With DD-PBE0 on HSE06 geometries, we obtain for the C_{O}–S_{O} complex in beta-Ga₂O₃ in C2/m (charge +1, spin 1/2, on the O site with 3 Ga at a mean 1.91 Å and the O site with 3 Ga at a mean 1.91 Å, about C1 symmetry, nucleus: Ga with 3 O at 1.80 to 1.82 Å and 1 S at 2.23 Å, 3.14 Å from the atom with the most spin) (remark: this charge is never the stable one; the isotropic part lacks core polarization) an isotropic hf interaction constant a of ⁶⁹Ga of 35.3 MHz and a ⁶⁹Ga anisotropic hyperfine parameter b (A∥ = a + 2b) of 3.38 MHz.